DFT results

When Ba4Ce3O9(O2) in P-1 is calculated with DFT (r2SCAN), the shear modulus is 42 GPa and the Young's modulus is 112 GPa.
We ran r2SCAN+rVV10 on cubic K8Hg3CdTe4 (potassium mercury cadmium telluride) in Pm-3m, #221 and found that its shear modulus is 12 GPa and its Young's modulus is 30 GPa.
We ran DFT (r2SCAN) on cubic Si2TeO7 in Pa-3, #205 and found that its shear modulus is 54 GPa and its Young's modulus is 138 GPa.
When hexagonal K2Ta3Se6 (potassium tantalum selenide) in P-62m, #189 is calculated with DFT (r2SCAN), the shear modulus is 30 GPa and the Young's modulus is 77 GPa.
When tetragonal Ca2Cu6P5 (calcium copper phosphide) in I4/mmm, #139 is calculated with DFT (r2SCAN), the shear modulus is 56 GPa and the Young's modulus is 142 GPa.
We ran r2SCAN+rVV10 on orthorhombic intermetallic BaLa3Ga4 in Pmmm, #47 and found that its shear modulus is 23 GPa and its Young's modulus is 56 GPa.
When rhombohedral Ni6V2O9 (nickel vanadium oxide) in R-3, #148 is calculated with r2SCAN+U, the shear modulus is 97 GPa and the Young's modulus is 248 GPa.
When monoclinic Sr2IrTaO6 (strontium iridium tantalum oxide) in P2_1/c, #14 is calculated with DFT (r2SCAN), the shear modulus is 73 GPa and the Young's modulus is 195 GPa.